Crystal  Symmetry  System  Theory  Remark  Work function [eV]
Zr<sub>2</sub>PtSi<sub>2</sub>Ge  #31  (100)-oriented surface, 8.1 Å film  HSE  -  4.13
Sr<sub>6</sub>RhSb<sub>2</sub>  -  (10-10) thin film, about 8 Å thick (on the ordered crystal's own axes), with Ca for the outermost Sr  HSE  -  2.85
CuZnAs  #164  (0001)-oriented surface, 7.2 Å film  r²SCAN  -  5.22
Y<sub>5</sub>PdAl<sub>4</sub>  #123  (110)-oriented surface, 5.0 Å film  GGA-PBEsol  -  3.09
Zr<sub>2</sub>TiSi<sub>2</sub>  #127  (100)-oriented surface, 3.4 Å film  HSE  -  3.59
Sc6S5  C2/m  (110) surface, 15.5 Å film  r2SCAN+D3(BJ)  -  2.91
YCuSb<sub>2</sub>  #129  (100)-oriented surface, 10.6 Å film  r2SCAN+rVV10  -  4.42
VW<sub>2</sub>GeSi<sub>5</sub>  #42  (100)-oriented surface, 6.8 Å film  HSE  doubtful  4.15
MnAl4  I4/m  (110) surface, 4.4 Å film  WC  -  3.85
La<sub>5</sub>AgIn<sub>4</sub>  #123  (110)-oriented surface, 5.2 Å film  HSE  -  2.77
Pd<sub>8</sub>AuIn<sub>2</sub>  #71  (010)-oriented surface, 10.6 Å film  r2SCAN+SOC  -  4.90
Ta<sub>8</sub>Au  #139  (001)-oriented surface, 5.1 Å film  GGA-PBEsol  -  3.83
Zr<sub>4</sub>TiN<sub>5</sub>  #87  (110)-oriented surface, 15.1 Å film  GGA-PBEsol  -  2.40
Mg<sub>4</sub>IrCu<sub>2</sub>  -  (0001) thin film, about 14 Å thick (on the ordered crystal's own axes), with Cd for the outermost Mg  v2-sregTM  -  4.03
MoPd<sub>2</sub>  #63  (110)-oriented surface, 8.3 Å film  r²SCAN  -  4.11
LaPtGa<sub>2</sub>  -  (001) thin film, about 9 Å thick (on the ordered crystal's own axes), with In for the outermost Ga  HISS  -  4.36
Au12Ge  Im-3  (001) surface, 7.7 Å film  HISS  -  4.95
NbWGe<sub>4</sub>  #12  (110)-oriented surface, 12.4 Å film  optB86b-vdW  -  4.93
VIr<sub>8</sub>  #139  (110)-oriented surface, 11.4 Å film  r2SCAN+SOC  -  5.33
NiO2F  C2221  (110) surface, 7.9 Å film  HSE  doubtful: the run may have ended in a false, metastable or unconverged electronic or spin state  5.37
MgRh<sub>2</sub>Zn<sub>2</sub>  -  (100) thin film, about 14 Å thick (on the ordered crystal's own axes), with In for the outermost Zn  vdW-DF-cx  -  3.92
MgAgBi  #216  (110)-oriented surface, 21.1 Å film  GGA-PBEsol  -  4.07
FeCo<sub>2</sub>Pt  -  (100) thin film, about 7 Å thick, with Cu for the outermost Fe  GGA-PBEsol  -  4.86
Mg<sub>5</sub>La<sub>4</sub>Y  #123  (101)-oriented surface, 11.4 Å film  HSE  -  2.94
La<sub>2</sub>Sc<sub>2</sub>Ge<sub>2</sub>N  #139  (100)-oriented surface, 10.9 Å film  N12  -  2.68
IrGeSe  -  (001) film, about 14 Å thick (on the ordered crystal's own axes), with Te for the outermost Se  DFT-LDA  -  4.79
L12 TaRh<sub>3</sub>  #221  (111)-oriented surface, 17.8 Å film  r²SCAN  -  4.93
BaPtGa  #198  (001)-oriented surface, 10.2 Å film  TM  -  2.92
ScAlGe  #63  (100)-oriented surface, 5.9 Å film  mBEEF  -  3.98
BaTiRhP2  I-4m2, No. 119  (100) surface plane, 5.9-Å-thick slab  GGA-PBEsol  -  3.79
Nb<sub>6</sub>Mn<sub>5</sub>Ru  #71  (001)-oriented surface, 12.9 Å film  HSE  -  4.53
Ca<sub>6</sub>ZnAl  #139  (100)-oriented surface, 13.2 Å film  WC  -  1.97